Simulation summary

[ωB97X-D3(BJ)] oxidative addition of Si2H6 to Ru(cod)(CO)2 in the gas phase, giving Ru(SiH3)2(cod)(CO)2, cod: 1,5-cyclooctadiene: net charge on the Ru atom in reactant 1 by Hirshfeld partitioning = 0.24 e, length of the reacting Si–Si bond in the second reactant = 2.33 Å, Si-Si Mayer bond order (reacting bond, second reactant) = 0.95, q_Hirshfeld(Si) at the reaction site in reactant 2 = 0.2 e
[ωB97X-D3(BJ)] the gas-phase oxidative addition Ru(Me-amd)2(CO) + CH4 → RuH(Me-amd)2(CH3)(CO), Me-amd: N,N'-dimethylacetamidinate: net charge on the Ru atom in reactant 1 by Hirshfeld partitioning = 0.47 e, length of the carbon–hydrogen bond that reacts in the second reactant = 1.10 Å, Mayer bond order of the second reactant's reacting carbon–hydrogen bond = 1.00, Hirshfeld charge on C in the second reactant = -0.17 e